formula & symmetry & case & method & remark & result \\
\hline
a-In-Zn-O (cation ratio In:Zn = 5:1) & - & O atom (bonded to 3 In and 1 Zn; 3.57 Å from the defect) at an O vacancy (charge +2; the missing O was bonded to 2 In and 1 Zn; nearest metals Zn at 2.3 Å, In at 2.3 Å, In at 2.5 Å, Zn at 3.0 Å and Zn at 3.1 Å) & DFT (r2SCAN) & such values missed their lab check; a learned potential made the glass; the sign means little, as η is near 1 & ¹⁷O QCC (C_Q) 3.09 MHz; quadrupole asymmetry parameter η 0.96 \\
surface reaction WCl6_ad → WCl5_ad + Cl_ad on Si-terminated WSi2(112) (tetragonal phase) in the presence of 18.5 coadsorbed W per nm² & - & in-plane cell area 1.24 nm² & r2SCAN+rVV10//rev-vdW-DF2 & the same calculation in rev-vdW-DF2 missed its lab check on clean surfaces' barriers; an adsorbed state may be short-lived; it may split as it lands; the layer is metastable; only an estimate, as no saddle converged & activation energy from the adsorbed reactant 0.07 eV; reverse reaction barrier with respect to separately adsorbed products 5.03 eV \\
added Rh atom in a-SrTiO3 & - & charge q = +1, E_F − E_VBM = E_g/2, mean of the per-cell minimum-energy sites & DD-PBE0 on r2SCAN geometries & not checked against measurements; a learned potential made the glass & solution energy relative to a free Rh atom -3.59 eV \\
a-In-Ga-O (cation ratio In:Ga = 1:2) & - & Ga atom (neighbours O at 1.82, 1.84, 1.85 and 1.87 Å; nearest metal Ga at 3.01 Å; 2.05 Å from the defect) at an O vacancy (charge +2; the missing O was bonded to 1 In and 2 Ga; nearest metals Ga at 2.0 Å, Ga at 2.1 Å, In at 2.2 Å, Ga at 3.3 Å and Ga at 3.5 Å) & HSE06 ΔSCF on r2SCAN geometries & not checked against measurements; a learned potential made the glass; without the cell's charged background, about 0.2 eV higher per unit of positive charge & Ga 2p XPS binding energy shift vs. the mean over Ga atoms in the defect-free film 0.47 eV \\
hydroxylated (101) face of α-cristobalite SiO2 with 4.9 OH nm⁻² present as single silanols & - & band of the C-C stretch of CH bonded to two C and Ru (the lower in wavenumber of 2 such; one mode per cell) at the reacting site after the step O-H* + RuCp2 → O-Ru(C5H5)* + CpH, in-plane cell area of 1.6 nm² & DFT (PBEsol) & the product may have lower forms & mean length of the bonds involved in the stretch 1.440 Å \\
amorphous 10:1:1 indium-gallium-zinc oxide & - & In atom (bonded to 5 O; 3.94 Å from the defect) at an O vacancy (charge 0; the missing O was bonded to 4 In; nearest metals In at 1.8 Å, In at 2.0 Å, In at 2.4 Å, In at 2.7 Å and In at 3.9 Å) & HSE06 on r2SCAN geometries & such values missed their lab check, which had only other elements; a learned potential made the glass & ¹¹⁵In quadrupolar coupling constant C_Q -142 MHz \\
bare Ta(110) surface & - & O atom (bonded to 3 Ta of the surface; one of 3 alike) of reacted O3 (split into 3 × O (on Ta)), adsorption density 0.81 nm⁻² & r2SCAN+rVV10 & other products may be lower & minimum adsorbate–substrate bond length d(O–Ta) 2.01 Å; length of the longest bond from oxygen to surface tantalum 2.06 Å; perpendicular height above the outermost heavy atom of the adsorbate-free substrate 1.1 Å \\
protolytic elimination of CH4 from Sn(CH3)3F + HF to form Sn(CH3)2F2 in the gas phase & - & - & ωB97M-V//ωB97X-D3(BJ) & this method missed its lab check on activation energies & activation enthalpy ΔH‡ at 298 K for the singlet pathway from isolated reactants 68.3 kJ mol⁻¹ \\
the aqueous reaction H2O + Zr(OH)3(OZrF2(OH)) → ZrF2(OH)2 + Zr(OH)4 & - & undissociated molecules at 1 mol/L in pure water, no explicit solvent & ωB97M-V/SMD//B3LYP-D4 & checked against only a few measurements & reaction Gibbs energy Δ_rG at 25 °C 2.8 kJ mol⁻¹; electronic reaction energy ΔE 43.5 kJ mol⁻¹ \\
lateral H diffusion within the coincidence-lattice interface of Ir(111) on Ti-terminated TiN(111) & - & 16:13 supercell match, relative rotation 13.9°, with the strain (0.8% and 0.8%) applied to TiN & DFT (PBEsol) & the same calculation in r2SCAN missed its lab check; an idealized interface & segregation energy relative to the most stable site in bulk Ir (negative = favourable) -0.76 eV \\
orthorhombic Hf0.5Zr0.5O2(100) on amorphous SiO2 & - & O atom (bonded to 2 Zr at 2.11 to 2.41 Å and 2 Hf at 2.16 to 2.27 Å; 2.2 Å from the defect's centre; 5.1 Å into the orthorhombic Hf0.5Zr0.5O2 from the interface) at an O vacancy (charge +2; 5.9 Å into the orthorhombic Hf0.5Zr0.5O2 from the interface) in a stack & r2SCAN ΔSCF on HSE06 geometries & atoms' shifts narrowly missed their lab check; one small model of the interface; the alloy is an ordered stand-in & O 1s core-level shift relative to the same atom in the defect-free structure 0.56 eV \\
baddeleyite-type hafnia & - & (Cu_i + Mg_Hf) complex, charge 0, spin 1/2, about C1 symmetry, nucleus: Hf with 7 O at 2.07 to 2.22 Å and 1 Cu at 2.65 Å, 2.65 Å from the atom with the most spin & r2SCAN on HSE06 geometries & hardly checked against measurements for such a metal; the isotropic part lacks core polarization & ¹⁷⁷Hf isotropic hyperfine parameter a_iso -5.07 MHz; dipolar ¹⁷⁷Hf hyperfine coupling constant T (A∥ = a_iso + 2T) -0.28 MHz \\
the gas-phase dissociative ionization e⁻ + Co(C2Me2)(CO)2(NO) → Co(CO)2(NO)⁺ + MeC≡CMe + 2 e⁻ & - & C2Me2: 2-butyne & B2GP-PLYP-D3(BJ)//ωB97X-D3(BJ) & not checked against measurements & thermochemical threshold E_th(0 K) 8.44 eV \\
amorphous In-Ga oxide (In:Ga = 2:1) & - & O atom (bonded to 2 In and 2 Ga; to 1 In and 2 Ga without the defect; 2.46 Å from the defect) at interstitial H (charge -1; as a hydroxyl; nearest metals Ga at 2.3 Å, Ga at 2.4 Å, In at 2.6 Å, In at 2.8 Å and Ga at 3.0 Å) & HSE06 on r2SCAN geometries & such values missed their lab check; a learned potential made the glass; it may ionize in a larger cell; metals trap two of the electrons, and in HSE06 such forms are almost never as stable as charge +1; includes a lasting rearrangement of the glass & ¹⁷O QCC (C_Q) 4.22 MHz \\
HfZrO4 & Pc & Y on Hf's site, polar orthorhombic phase, Hf and Zr in alternate (001) planes, charge 0, spin 1/2, about C1 symmetry, nucleus: O with 2 Hf at 2.06 to 2.12 Å and 1 Zr at 2.18 Å, 2.7 Å from the atom with the most spin & r2SCAN on HSE06 geometries & a lower, rearranged state exists; the defect's images may have set the spin's place; in a test radical the isotropic part was over 25% off the all-electron value & a_iso(¹⁷O) -9.69 MHz; anisotropic part b of the ¹⁷O hyperfine interaction (A∥ = a_iso + 2b) -10.2 MHz \\
short-circuited Ru(0001)/Pca2_1-ZrO2(111)/Ru(0001) heterostructure & - & 6 cation planes thick, hcp Ru strained to fit the film, abrupt single-domain model, polarization counted from cubic fluorite, with 1/2 O removed and 1/2 N added for each outermost cation at its top interface, polarized toward the top interface & LDA on r2SCAN+rVV10 geometries & not checked against measurements & shift in the top-electrode electron injection barrier, referenced to the stoichiometric interface -0.35 eV \\